Compound, Space group, Method, Shear modulus [GPa], Young's modulus [GPa]
YMoN2, C2/m, r2SCAN, 150, 373
Sb3AsS6, Pmn21, r2SCAN+rVV10, 16, 41
Zr2TiC3, Immm, r2SCAN, 171, 412
Ti2WIn, P4/mmm, r2SCAN, 71, 183